{"formula": "OH-terminated α-cristobalite SiO₂(101) with 4.9 single Si-OH groups per nm²", "case": "band of the antisymmetric C-H stretch of CH3 bonded to C (mixed with the C-H stretch of CH2 bonded to C and N; 13 modes per cell) at the reacting site after the step O-H* + Hf(NEt2)4 → O-Hf(NEt2)3* + HNEt2, cell area 1.6 nm²", "xc": "rev-vdW-DF2", "remark": "not checked against measurements; the product may have lower forms", "IR intensity per cell with the field normal to the surface [km/mol]": 72}
{"formula": "Ir(111) with fcc-site O at one-quarter-monolayer coverage in a (2×2) arrangement", "case": "band of the skeletal bend at CH bonded to two C and Ru (mixed with the antisymmetric Ru-C stretch of CH bonded to two C and Ru; skeletal bend at C bonded to two C, Ir and Ru; the lower in wavenumber of 2 such; 4 modes per cell) at the reacting site after the step RuCp2 → C10H9Ru* + H* (RuCp2 dissociates at a C-H bond of a ring), cell area 1.0 nm²", "xc": "rev-vdW-DF2", "remark": "not checked against measurements; the product may have lower forms", "IR intensity per cell with the field normal to the surface [km/mol]": 2.3}
{"formula": "β-Si₃N₄(0001) (NH₂: 6.0 nm⁻², NH: 6.0 nm⁻²)", "case": "band of the bend of NH bonded to two Si (the higher in wavenumber of 2 such; 2 modes per cell) at the reacting site after the step N-H* + N-Hf(NH2)3* → (N)2Hf(NH2)2* + NH3 (earlier: HfCl4 binds at N-H and loses Cl as HCl, then NH3 replaces the grafted group's Cl with NH2, releasing HCl (three times)), cell area 1.5 nm²", "xc": "PBEsol", "remark": "not checked against measurements; the product may have lower forms", "IR intensity per cell with the field normal to the surface [km/mol]": 14}
{"formula": "Cl/Si(001)-(2×1)", "case": "band of the Ge-Si stretch of Si bonded to three Cl and Ge (mixed with the symmetric Si-Cl stretch of Cl bonded to Si; skeletal bend at Si bonded to three Cl and Ge; one mode per cell) at the reacting site after the step SiCl2(g) + Cl* → SiCl3* (at a surface Ge atom next to Si), cell area 2.4 nm²", "xc": "PBEsol", "remark": "not checked against measurements; the product may have lower forms", "IR intensity per cell with the field normal to the surface [km/mol]": 0.4}
{"formula": "HfO₂(001) (monoclinic, hydroxylated, 7.6 bridging OH/nm²)", "case": "band of the antisymmetric Hf-O stretch of O bonded to three Hf (the 2nd highest in wavenumber of 3 such; one mode per cell) at the reacting site before the step O-H* + (O)2HfCl2* → (O)3HfCl* + HCl (earlier: HfCl4 binds at O-H and loses Cl as HCl, then the grafted group loses Cl as HCl to another O-H; one surface proton had also moved), cell area 1.1 nm²", "xc": "rev-vdW-DF2", "remark": "not checked against measurements", "IR intensity per cell with the field normal to the surface [km/mol]": 0.5}
{"formula": "amorphous InGaZnO₄ with a surface OH density of 6.9 nm⁻²", "case": "band of the skeletal bend at C bonded to three C and N (mixed with the rock of CH3 bonded to C; the 2nd highest in wavenumber of 3 such; one mode per cell) at the reacting site before the step O-H* + O-SiH2(NHtBu)* → (O)2SiH2* + tBuNH2 (earlier: SiH2(NHtBu)2 binds at O-H and loses NHtBu as tBuNH2), cell area 1.2 nm²", "xc": "rev-vdW-DF2", "remark": "not checked against measurements; one small patch, and a learned potential made the glass", "IR intensity per cell with the field normal to the surface [km/mol]": 0.0}
{"formula": "pristine Mo(110)", "case": "band of the Si-C stretch of CH3 bonded to Si (one mode per cell) at the reacting site after the step SiMe3(NMe2) → SiMe3* + NMe2*, cell area 1.1 nm²", "xc": "PBEsol", "remark": "not checked against measurements; the product may have lower forms", "IR intensity per cell with the field normal to the surface [km/mol]": 2.3}
{"formula": "(0001)-oriented α-Al₂O₃ with a hydroxylated surface (15.3 bridging OH sites/nm²)", "case": "band of the antisymmetric Al-O stretch of OH bonded to two Al (one mode per cell) at the reacting site after the step Ru(chd)(CO)3 → Ru(chd)(CO)2* + CO (chd = 1,3-cyclohexadiene), cell area 1.4 nm²", "xc": "PBEsol", "remark": "not checked against measurements; the product may have lower forms; less sure, as it couples to atoms that were held", "IR intensity per cell with the field normal to the surface [km/mol]": 5.6}